IrTe5 (C2/m), (010) surface, 10.2 Å film by HSE06 -> density of states within about 0.2 eV of the Fermi level 0.417 states/eV per atom
Ba2O6SnZr (No. 225), neutral zirconium-on-tin antisite defect, 40-atom supercell, elemental reference states by SCAN (remark: doubtful: it includes the strain energy of another functional's geometry) -> defect formation energy -5.5 eV
Pb4Se2SnTe3 (No. 8) by PBEsol -> bulk modulus 47 GPa
Ge4Sn3 (No. 166), aluminum atom occupying a germanium lattice site (site 2 of 4), 1 out of 24 by LDA -> density of states within about 0.4 eV of the Fermi level 0.120 states/eV per atom
AlAu3In (No. 11) by PBEsol -> volume 19 Å³ per atom
Pd4Sc5Si6 (No. 12) by HSE06 -> density of states within about 0.4 eV of the Fermi level 0.217 states/eV per atom
Ir8Mo (No. 139), (100) surface, 16.3 Å thick film by HSE06 -> work function 4.7 eV
Br2V (No. 164), neutral bromine interstitial, in the vanadium-rich limit, using a cell of 27 atoms by r2SCAN+rVV10 (remark: not the ground state) -> defect formation energy 4.3 eV
Ga3Lu5O (No. 69), neutral vacant gallium site (14-fold site), cell size N_atoms = 36 by HSE06 -> density of states within about 0.4 eV of the Fermi level 0.470 states/eV per atom
F6HgNaRb (No. 149), neutral fluorine interstitial, cell size N_atoms = 27 by PBEsol (remark: doubtful: the average over energy may be far from the value at the Fermi level itself, and can even change the other way) -> density of states within about 0.4 eV of the Fermi level 0.492 states/eV per atom
Fe4OF7 (Imm2), Ru substituting for Fe (site 1 of 3), 1 in 12 by PBEsol -> lattice constant a 5.732 Å, lattice constant b 7.038 Å, lattice constant c 6.827 Å, mean distance from the doped site to its 6 nearest neighbours 2.028 Å, change in volume per atom 0.483 %
Bi2Sb4S3Te6 (Cm) by r2SCAN+D3(BJ) -> volume 31 Å³ per atom